First-principles data

* MoGaO$_3$ (C2/c, monoclinic), (001) slab, 7.8 Å thick: DFT (PBEsol) (remark: not the ground state) magnetic moment 0.19 Bohr magnetons per atom
* CsCaMnCl$_6$ (C2, monoclinic), (100) slab, 6.9 Å thick: HSE06 hybrid DFT magnetic moment 0.44 Bohr magnetons per atom